Simulation summary

1. Si(110), with one H on each top Si atom, after replacing 7.2 H per nm² by Br, 1.25 nm² cell: HSE06//r²SCAN+rVV10 (remark: a rebuilt layer, which a real surface needn't reach; r2SCAN+rVV10 missed its lab check on level shifts) highest occupied level of the slab's upper half (relative to vacuum) -5.96 eV, lowest unoccupied level of the slab's upper half (relative to vacuum) -4.44 eV
2. hydroxylated monoclinic HfO2(001), with 7.6 bridging OH per nm², after replacing 1.9 OH per nm² by Br, 1.05 nm² cell: r²SCAN+rVV10 highest occupied level of the slab's upper half (relative to vacuum) -6.83 eV, lowest unoccupied level of the slab's upper half (relative to vacuum) -2.80 eV
3. rearranged configuration of a-Si₃N₄ with surface NH₂ and NH after Cl-for-NH₂ substitution at 1.7 nm⁻², 1.16 nm² supercell: HSE06//r²SCAN+rVV10 (remark: one patch of a glass that a learned potential made) highest occupied level of the slab's upper half (relative to vacuum) -6.24 eV, lowest unoccupied level of the slab's upper half (relative to vacuum) -1.04 eV
4. initially clean AlN(101̄0) with 4.3 nm⁻² of N replaced, each by 3 Br, 0.93 nm² supercell: r²SCAN+rVV10 (remark: a rebuilt layer, which a real surface needn't reach) highest occupied level of the slab's upper half (relative to vacuum) -7.66 eV, lowest unoccupied level of the slab's upper half (relative to vacuum) -3.86 eV
5. Si₀.₅Ge₀.₅(100) with 13.1 O atoms per nm² adsorbed onto its 2×1 phase of doubly H-occupied dimers (one H on each atom), 1.23 nm² supercell: r²SCAN+rVV10 (remark: a rebuilt layer, which a real surface needn't reach; one random arrangement of the alloy; this method missed its lab check on level shifts) highest occupied level of the slab's upper half (relative to vacuum) -5.17 eV, lowest unoccupied level of the slab's upper half (relative to vacuum) -3.76 eV
6. α-cristobalite SiO2(101) with 4.9 single silanols per nm², after replacing 4.9 OH per nm² by F, 1.63 nm² cell: HSE06//r²SCAN+rVV10 highest occupied level of the slab's upper half (relative to vacuum) -10.31 eV, lowest unoccupied level of the slab's upper half (relative to vacuum) -2.06 eV
7. initially bare anatase TiO2(101), after replacing 7.8 O per nm² by S, 1.16 nm² cell: r²SCAN+rVV10 highest occupied level of the slab's upper half (relative to vacuum) -6.60 eV, lowest unoccupied level of the slab's upper half (relative to vacuum) -5.79 eV
8. 4H-SiC(0001), with one H on each top Si atom, after replacing 6.1 H per nm² by F, 0.98 nm² supercell: HSE06//r²SCAN+rVV10 (remark: on the hexagonally stacked one of this polytype's two terraces; r2SCAN+rVV10 missed its lab check on level shifts) highest occupied level of the slab's upper half (relative to vacuum) -7.98 eV, lowest unoccupied level of the slab's upper half (relative to vacuum) -4.36 eV
9. rearranged OH-terminated amorphous InGaZnO₄ with 1.7 OH/nm² replaced by Br, 1.16 nm² supercell: HSE06//r²SCAN+rVV10 (remark: one patch of a glass that a learned potential made) highest occupied level of the slab's upper half (relative to vacuum) -7.72 eV, lowest unoccupied level of the slab's upper half (relative to vacuum) -4.55 eV
10. OH/H₂O-terminated GaN(0001) (3:1, one ligand on every top Ga) after OH-to-Br exchange at 5.7 sites/nm², 1.05 nm² supercell: r²SCAN+rVV10 (remark: a rebuilt layer, which a real surface needn't reach; the polar slab has an unscreened field; the starting surface has a lower form) highest occupied level of the slab's upper half (relative to vacuum) -6.87 eV, lowest unoccupied level of the slab's upper half (relative to vacuum) -3.77 eV
11. hydroxylated β-Ga2O3(010), with 5.8 terminal OH and 5.8 bridging OH per nm², after adsorbing 0.7 HCl per nm², 1.37 nm² cell: r²SCAN+rVV10 highest occupied level of the slab's upper half (relative to vacuum) -7.20 eV, lowest unoccupied level of the slab's upper half (relative to vacuum) -3.70 eV
12. initially bare rutile SnO2(110), after adsorbing 4.7 HCl per nm², 1.29 nm² cell: r²SCAN+rVV10 (remark: sensitive to the slab's thickness) highest occupied level of the slab's upper half (relative to vacuum) -6.97 eV, lowest unoccupied level of the slab's upper half (relative to vacuum) -5.58 eV